First-principles data

Compound  Symmetry  System  Method  Remark  Result  experimental value
InTe  Fm-3m  -  r²SCAN  -  B_0 46 GPa  bulk modulus 69.7 GPa (6-coordinate)
rhombohedral NaLiN₂O₆  R3̄  -  PBEsol+D3  -  calculated energy gap 3.0 eV  -
monoclinic W₆C₅ (tungsten carbide)  C2/m  -  PBE  -  calculated energy gap 0.0 eV  -
orthorhombic NbW₂MoSe₈ (niobium tungsten molybdenum selenide)  Pmm2  -  LDA  -  average DOS within approximately ±0.4 eV of the Fermi level 0.254 states/eV per atom  -
In2GaSb2As  Cm  (010) surface, 9.0 Å film  PBE  -  ionization potential (IP) 4.7 eV  -
tetragonal La₂Si₃N₄O₃  P4̄2₁m  (100)-oriented surface, film thickness 7.8 Å  MACE-MPA-0 (machine-learned potential)  -  surface energy 2.0 J/m2  -
ZrTiSi2  P21/m  (100) surface, 5.1 Å film  LDA  -  WF 4.1 eV  -
Sn2GeSi  P-4m2  neutral Sn-on-Ge antisite, under +0.5% of biaxial strain in the (001) plane, 32-atom cell, from the pure elements  PBE+D3  doubtful: it includes the strain energy of another functional's geometry  ΔE_f 0.3 eV  -
MgCdZnO3  Imm2  neutral H interstitial, 30-atom cell, from the pure elements  LDA  doubtful: it includes the strain energy of another functional's geometry  ΔE_f 0.0 eV  -
rhombohedral MgZnO₂ (magnesium zinc oxide)  R3̄m  (112̄0)-oriented surface, film thickness 6.0 Å  MACE-MPA-0+D3(BJ) (machine-learned potential)  -  surface energy 2.1 J/m2  -
GeSc2Te4  I-4m2  -  LDA  -  atomic volume 27 Å³ per atom  -
NbW3Se8  P-6m2  As substituting for Se (site 2 of 4), 1 in 24  rVV10  -  average DOS within approximately ±0.4 eV of the Fermi level 0.380 states/eV per atom  -
zirconium(IV) oxide  -  (010) slab, ~8 Å thick, outermost Zr replaced by Sn  LDA  -  calculated energy gap 1.6 eV  -
InGaAlSb2As  C2  -  MACE-MPA-0 (machine-learned potential)  -  atomic volume 30 Å³ per atom  -
monoclinic GeSi₂N₄  P2₁/m  (100)-oriented surface, film thickness 13.5 Å  RPBE+D3  -  electron affinity χ 5.7 eV  -
Zn2SSe  P3m1  (11-20) surface, 4.0 Å film  PBEsol+D3(BJ)  doubtful: it includes the strain energy of another functional's geometry  surface energy 0.6 J/m2  -